Calculated properties

formula	space group	method	result
ZnCP2	R-3m	LAK	electronic DOS in a window of about ±0.2 eV centered on the Fermi energy 0.318 states/eV per atom; mean carrier speed at the Fermi energy 6.751 10⁵ m/s
orthorhombic Ir₂B (iridium boride)	Pnnm	DFT-r2SCAN	electronic DOS in a window of about ±0.2 eV centered on the Fermi energy 0.500 states/eV per atom